Simulation summary

| compound | symmetry | case | functional | remark | result |
|---|---|---|---|---|---|
| Tl5Br4I | C2/m | +1.5% biaxial strain in the (001) plane | PBEsol | - | calculated band gap 1.74 eV |
| Al3InPAs3 | #25 | - | BEEF-vdW | - | calculated smallest direct gap 1.226 eV |
| tantalum gallium fluoride (TaGaF3) | #221 | - | HSE06 | doubtful: it includes the strain energy of another functional's geometry | formation energy -1.35 eV per atom |
| Cs3Cl2Br | #164 | - | PBEsol | - | lowest optical phonon at the zone centre (negative if imaginary) 40.10 cm⁻¹; mean electronic relative permittivity 2.558; long-wavelength refractive index (mean over directions) 1.599; birefringence (extraordinary less ordinary index) 0.000 |
| indium selenide (In2Se) | #42 | in the In2Te lattice | vdW-DF3-opt1 | - | density of states within about 0.2 eV of the Fermi level 0.152 states/eV per atom; mean Fermi velocity 5.504 10⁵ m/s |
| AuPS2 | #6 | - | PBEsol+D3(BJ) | doubtful: it includes the strain energy of another functional's geometry | formation energy -0.12 eV per atom |
| nickel cobalt silicide (NiCo3Si8) | #65 | -0.8% (001) biaxial strain | LDA | - | volume 12.2 Å³ per atom |
| ZrTiSSe3 | Pm | +1.5% uniaxial strain along [001] | rev-vdW-DF2 | - | calculated band gap 0.00 eV |
| FeCu12In3 intermetallic | #123 | uniaxially strained by +3% along [100] | SevenNet-l3i5 (machine-learned potential) | - | energy relative to the unstrained cell 2.236 meV/atom; uniaxial stress, positive in tension 1.821 GPa |
| sodium gold telluride (Na3AuTe2) | #214 | uniaxially strained by +3.6% along [111] | PBEsol | - | mean electron effective mass 0.25 electron masses |
| lead hafnium manganese oxide (Pb3HfMn2O9) | #164 | - | SevenNet-l3i5 (machine-learned potential) | - | lowest optical phonon at the zone centre (negative if imaginary) -88.11 cm⁻¹ |
| Zr2I4BrCl | #6 | at 6 GPa | r2SCAN+D3(BJ) | - | volume 28.9 Å³ per atom |
| C4H5N3O2 | #1 | - | vdW-DF-cx | - | hole mass (harmonic mean over directions) 1.689 m_e |
| V2ReS6 | Cm | - | r2SCAN+D3(BJ) | - | volume 16.8 Å³ per atom |
| potassium barium phosphide (KBaP) | #216 | - | HSE06 | - | bulk modulus 26 GPa |
| C14H10N2 | P21/c | - | B3PW91 | - | calculated band gap 3.79 eV |